formula  theory  surface-clearing potential [eV]  avg. surface stress [N/m]  phase-boundary distance [eV]
Sn in Si(001) (strain +4%, Δμ_Bi = −0.2 eV)  Ours   (LDA)  -0.895  -0.187  0.57